According to PBEsol+D3(BJ)-ATM, a sheet of Sb₂S₂Te (R3m) (1-layer) (remark: doubtful) has a valence band maximum below the vacuum level of 4.90 eV.
According to HSE06 hybrid DFT, the (112̄0) surface of Ga₄InAs₃Sb₂ (R3m) (slab thickness = 8.4 Å) has an EA of 3.72 eV.
According to GAM, the point defect Zn_Cu in SnCu₄Sc (F4̄3m) (substitution level 1/16) has an electronic density of states near the Fermi level (within about 0.4 eV) of 0.577 states/eV per atom.
According to r2SCAN meta-GGA, the (001) surface of InAu (Cmcm) (slab thickness = 6.4 Å) has an electronic density of states near the Fermi level (within about 0.2 eV) of 0.448 states/eV per atom.
At the revTPSS level, HgPbSnO₂Cl₂ (Cm) shows a theoretical bandgap of 1.91 eV.
According to r²SCAN+SOC, the point defect W_Mo in AgMoZr₆ (C2/m) (substitution level 1/4) has an electronic density of states near the Fermi level (within about 0.4 eV) of 1.030 states/eV per atom.
At the AM05 level, the point defect Ba_Sr in ZnRh₂Sr₃ (R3̄c) (substitution level 1/12) (remark: doubtful: it includes the strain energy of another functional's geometry) shows a ΔE_sub of 0.05 eV.
At the HSE06 hybrid DFT level, the (010) surface of Mo₃Ti₄ (Cm) (slab thickness = 7.9 Å) shows a theoretical bandgap of 0.00 eV.
At the r²SCAN+SOC level, the point defect Al_Pt (q = 0) in Al₂PdPtLa (P4/nmm) (cell size N_atoms = 30) shows an electronic density of states near the Fermi level (within about 0.4 eV) of 0.581 states/eV per atom.
According to HSE06 hybrid DFT, a (100) film of ZrBaN₂ (approximately 10 Å thick) has a valence band maximum below the vacuum level of 3.16 eV.
At the r2SCAN meta-GGA level, Zn₂Na₂RbCsS₄ (C2) shows a conduction-band effective mass of 0.29 m0.
According to DFT (PBEsol), S substituting for Te (next to 1 Cd, 2 Hg and 1 Mg) in MgCd2HgTe4 (Pm) (1 in 16) has a ΔE_sub of -0.32 eV.
At the HSE06 hybrid DFT level, the (100) surface of NbRb₂O₃F (I4mm) (slab thickness = 8.0 Å) shows a valence band maximum below the vacuum level of 5.37 eV.
At the WC level, Nb₂ZrBaO₈ (P3̄m1) (remark: doubtful: it includes the strain energy of another functional's geometry) shows a formation energy of -2.98 eV atom⁻¹.
At the r²SCAN+D3(BJ) level, the point defect V_Sc (q = 0) in ScLuB₂O₆ (R3̄) (cell size N_atoms = 40) shows a total spin magnetic moment of the cell of 3 Bohr magnetons and a largest local spin magnetic moment μ_spin of 0.230 Bohr magnetons.
According to vdW-DF-cx, the point defect Al_Sc (q = 0) (site 2 of 2) in Al₂InSc₃N₆ (P3̄m1) (48-atom supercell, referenced to the pure elements) (remark: doubtful: it includes the strain energy of another functional's geometry) has an energy of formation of 2.14 eV.
According to r2SCAN meta-GGA, the (100) surface of OsRbCsO₄ (I4̄) (slab thickness = 16.6 Å) has a γ_surf of 0.18 J/m2.
According to PET-OMat-S (machine-learned potential), the (100) surface of InAgS₂ (Pmn2₁) (slab thickness = 10.3 Å) has a γ_surf of 0.23 J/m2.
At the HISS level, MnCuSrGe₂ (I4̄m2) shows a theoretical bandgap of 0.00 eV.
According to DFT (PBEsol), Au₃Pd₄ (Immm) has a cell volume per atom of 15.6 Å3/atom.
At the DFT (PBEsol) level, the point defect Zr_Nb (q = 0) in NbTi₂Zr₂N₅ (R3m) (40-atom supercell, referenced to the pure elements) (remark: doubtful: the cells may differ in a second way, such as a distortion that only some of them made, so their differences needn't come from the stated change) shows an energy of formation of -1.41 eV.
At the BEEF-vdW level, the (111) surface of Rb2PdF6 (Fm-3m) (14.8 Å film) (remark: doubtful: it includes the strain energy of another functional's geometry) shows a γ_surf of 0.17 J/m2.
At the r2SCAN meta-GGA level, the point defect V_Fe (q = 0) (site 2 of 2) in Fe₃LaSr₂O₉ (P3̄m1) (45-atom supercell, referenced to the pure elements) (remark: doubtful) shows an energy of formation of 4.36 eV.
According to DFT (PBEsol), Cu substituting for Ni in IrNi2 (I4/mmm) (1 in 18) has a ΔE_sub of 0.22 eV.